First-principles data

compound, symmetry, functional, remark, result
Nb3Ga2S6, "R32, No. 155", r2SCAN+rVV10, -, elastic constant (C11) 160 GPa; elastic constant (C12) 41.1 GPa; elastic constant (C13) 6.8 GPa; elastic constant (C33) 30.4 GPa; elastic constant (C44) 12.8 GPa; elastic constant (C14) -0.1 GPa
Al2MgTe4, "R-3m, No. 166", r2SCAN+rVV10, -, elastic constant (C11) 70.8 GPa; elastic constant (C12) 26.7 GPa; elastic constant (C13) 10.5 GPa; elastic constant (C33) 41.1 GPa; elastic constant (C44) 10.3 GPa; elastic constant (C14) -1.3 GPa
C6H10, P-1, r2SCAN+rVV10, -, elastic constant (C45) -0.5 GPa; elastic constant (C46) -0.8 GPa; elastic constant (C56) -1.1 GPa
Cr2YBa2F11, "P3_2, No. 145", r2SCAN+U, -, elastic constant (C15) -0.9 GPa
RhBi2AgO6, "R3, No. 146", r2SCAN meta-GGA, -, elastic constant (C11) 180 GPa; elastic constant (C12) 110 GPa; elastic constant (C13) 93.1 GPa; elastic constant (C33) 114 GPa; elastic constant (C44) 31.8 GPa; elastic constant (C14) -1.9 GPa
Zn8MgLa3, "R3m, No. 160", r2SCAN meta-GGA, -, elastic constant (C11) 88.5 GPa; elastic constant (C12) 49.4 GPa; elastic constant (C13) 44.7 GPa; elastic constant (C33) 93.6 GPa; elastic constant (C44) 23.5 GPa; elastic constant (C14) -6.5 GPa
Sn3BiTe4, "R-3m, No. 166", r2SCAN+rVV10, elastically unstable, elastic constant (C11) 60.9 GPa; elastic constant (C12) 48.3 GPa; elastic constant (C13) 38.1 GPa; elastic constant (C33) 58.9 GPa; elastic constant (C44) 25.4 GPa; elastic constant (C14) -17.2 GPa
VNiSbO6, "P-31c, No. 163", r2SCAN+U, -, elastic constant (C11) 321 GPa; elastic constant (C12) 155 GPa; elastic constant (C13) 81.5 GPa; elastic constant (C33) 189 GPa; elastic constant (C44) 59.7 GPa; elastic constant (C15) -2.9 GPa